* NiAl in Pm-3m, Cu on Al's site, rich limits set by the pure elements or spontaneous vacancies, ignoring other compounds: optB86b-vdW on r²SCAN geometries (remark: not checked against measurements) solution energy (Ni-rich, Cu from bulk Cu) -0.19 eV, solution energy (Al-rich, Cu from bulk Cu) 0.88 eV
* NiSi in Pnma, In-on-Si substitution (In_Si): RPBE on r²SCAN geometries (remark: not checked against measurements) solution energy (against bulk In and bulk Si) 1.33 eV